r²SCAN predicts that GaZnMoTa2 (space group #26) has a density of 12.45 g/cm³, a mean distance to the nearest neighbour of 2.512 Å, a lattice constant a of 3.474 Å, a lattice constant b of 6.750 Å, a lattice constant c of 6.747 Å and a mean distance from Ga to its 9 nearest neighbours of 2.631 Å.

WC predicts that GaMg8 (space group #139) (remark: doubtful: it includes the strain energy of another functional's geometry) has a formation energy of 0.0 eV/atom.

HSE predicts that AgSbSe (space group Pnma) has a theoretical band gap of 0.6 eV.

LAK predicts that Ni2PtPdSi4 (space group #6) has a theoretical band gap of 0.0 eV.

r²SCAN gives AuCuCs2Cl6 (100) (space group #139) (14.2 Å film) a surface energy of 0.1 J/m2.

GGA-PBEsol gives the (110) surface of V3Mn (space group Fm-3m) (4.1 Å film) a work function of 4.7 eV.

Experiment gives GaAs (F-43m) a formation enthalpy of -71 kJ/mol, or -0.368 eV/atom (298 K). GGA-PBEsol gives SC16 GaAs (space group Pa-3) a formation energy of -0.2 eV/atom.

LDA predicts that Ge3Te4 (space group #166) (remark: doubtful) has a density of states within about 0.2 eV of the Fermi level of 0.544 states/eV per atom.

r²SCAN predicts that MnKRbF6 (space group #216) has a lattice constant a of 8.312 Å.

r²SCAN gives a neutral Cl interstitial in CsPbBiCl6 (space group P312) (27-atom cell, from the pure elements) a formation energy of 0.3 eV.

r²SCAN gives the neutral V(Al) defect in AlZnPdTi (space group #216) (32-atom cell, from the pure elements) a formation energy of 1.5 eV.

r²SCAN predicts that the Au(Cu) defect in CuY5Te4 (space group #87) (1 in 4) has a lattice constant a of 9.667 Å, a lattice constant c of 6.120 Å, a mean distance from the doped site to its 6 nearest neighbours of 2.927 Å and a change in volume per atom of 0.498 %.

r²SCAN gives the neutral Zn(Ir) defect in Zn2IrMgO6 (space group #146) (40-atom cell) a density of states within about 0.4 eV of the Fermi level of 0.447 states/eV per atom.

r²SCAN gives MoW4Ta2 (010) (space group #8) (6.7 Å film) a work function of 4.8 eV.

N12-SX gives vanadium replacing titanium (site 3 of 3) in Ti3HfMg2O10 (space group #8) (11.1% V) a theoretical widest gap near the Fermi level of 3.464 eV, a theoretical gap between filled and empty levels of 3.464 eV, a net spin moment of the cell of 1 μB and a largest spin moment on one atom of 0.937 μB.

HSE gives AgNi2Co3 (11-20) (space group #187) (6.4 Å film) (remark: doubtful: the cells may be in different spin or electronic states, so their differences needn't come from the stated change) a net magnetic moment of 1.3 μB/atom.